Computed values

La2BiO2 in I4/mmm; r2SCAN; near-Fermi-level density of states (DOS, window half-width ≈ 0.4 eV) 0.156 states/eV per atom
Co2Ni7 in P-31m, (11-20) surface, 4.2 Å film; LDA; magnetic moment per atom 0.93 μB per atom